Zr diffusion along the coincidence interface of Mo(001) with TiN(001), matched at 8:9 surface cells, rotated by 45°, TiN strained by -0.7% and -0.7% by RPBE (remark: the same calculation in r2SCAN missed its lab check; an idealized interface) → segregation energy, E_seg, with respect to the most stable bulk site in Mo (negative for attraction) -1.41 eV
Ta diffusion along the Σ9 (114)[11̄0] STGB in bcc Mo by r2SCAN meta-GGA (remark: this method missed its lab check) → segregation energy, E_seg, with respect to the most stable bulk site in Mo (negative for attraction) -0.40 eV